When the gas-phase reaction Al(CH3O)Cl2 → AlCl2 + CH3O is calculated with rev-vdW-DF2//PBE0-D3(BJ) (remark: not checked against measurements), the 298 K enthalpy of reaction is 437.8 kJ/mol.